SnGeO4 in P21/c, -0.5% biaxial strain in the (001) plane; rigid-ion Morse (force field); strain energy 0.790 meV per atom; average in-plane stress (tensile positive) -2.403 GPa